Simulation summary

We ran DFT (r2SCAN) on a magnesium-for-aluminum substitution in ordered AlSb₀.₁₂₅As₀.₈₇₅ (F4̄3m) (ordered alloy, 16e site, 3 As + 1 Sb neighbours at a mean 2.49 Å) and found that its distance from the Mg atom to its nearest neighbour, As (charge 0) is 2.52 Å and its displacement of the Mg atom from the lattice site (charge 0) is 0.14 Å. We ran r2SCAN+rVV10 on interstitial Mg in Al4Sb3As (P-43m) (an ordered alloy) (remark: the guest may have taken a host atom's site) and found that its distance from the Mg atom to its nearest neighbour, As (charge 0) is 2.51 Å.